First-principles data

[SevenNet-l3i5 (machine-learned potential)] MgSSe4Zn4 [I-4m2, #119], ε_[001] = +1%, uniaxial: lowest optical phonon at the zone centre (negative if imaginary) = 43.83 cm⁻¹
[LDA] platinum dioxide (PtO2) [P-3m1, #164], in the NiO2 lattice (remark: doubtful: it relaxed to a cell whose proportions differ from the given one's by over 8%): lowest optical phonon at the zone centre (negative if imaginary) = 603.2 cm⁻¹